We ran r²SCAN on HfTiPd<sub>2</sub>Ni<sub>2</sub>Al<sub>2</sub> (P-4m2) (1/1 SL) and found that its volume is 14.4 Å³ per atom. When ZrTiTa<sub>2</sub>V<sub>4</sub>Ge<sub>4</sub> (Pmm2) (1/1 SL) is calculated with r²SCAN, the volume is 15.5 Å³ per atom.